{"compound": "free-standing (011) slab of monoclinic (P21/c) HfO2 with 8 cation layers", "system": "F substituted for O at 2 F per O, 2 O replaced per 37 Å² on each face", "method": "r2SCAN+rVV10", "remark": "not checked against measurements", "surface energy (mean of both faces, relative to the crystal and free HF and H2O at 0 K) [J/m²]": -0.31, "energy relative to the bulk monoclinic (P21/c) phase and free HF and H2O at 0 K [meV per cation]": -90.5, "energy change from the bare film (per O replaced by 2 F, taking up HF and giving off H2O, negative if favorable) [eV]": -2.670, "magnitude of the difference between its faces' vacuum levels [eV]": 0.00, "change in ionisation energy from the bare film (from the bulk band edge, mean of both faces) [eV]": 3.40}
{"compound": "polar o-phase (Pca21) Hf0.5Zr0.5O2 (001) film with 6 layers of metal ions and vacuum on both sides", "system": "polar axis c, Hf and Zr in alternate planes, with 1 × (O replaced by N on the positive face and O replaced by F on the negative face) per 26 Å² cell", "method": "one-shot HSE06 on r2SCAN+rVV10 orbitals and geometries", "remark": "not checked against measurements", "surface energy (mean of both faces, relative to the crystal and free HF and NH3 and H2O at 0 K) [J/m²]": 2.12, "energy relative to the bulk monoclinic (P21/c) phase and free HF and NH3 and H2O at 0 K [meV per cation]": 650.6, "energy of the crystal that it was cut from relative to the bulk monoclinic (P21/c) phase [meV per cation]": 66.7}
{"compound": "a free-standing (111) film of 5 cation layers cut from monoclinic (P21/c) ZrO2", "system": "2×1 cell, bare", "method": "one-shot HSE06 on r2SCAN+rVV10 orbitals and geometries", "remark": "not checked against measurements", "surface energy (mean of both faces) [J/m²]": 1.24, "energy relative to the bulk monoclinic (P21/c) phase [meV per cation]": 382.9}